Calculated properties

Task: estimate the r²SCAN+rVV10 result for Rb3Sb2ScTe6 (space group C2/m).
Answer: elastic stiffness constant C11 60.2 GPa, elastic stiffness constant C12 15.4 GPa, elastic stiffness constant C13 20.9 GPa, elastic stiffness constant C22 60.1 GPa, elastic stiffness constant C23 20.7 GPa and elastic stiffness constant C33 52.0 GPa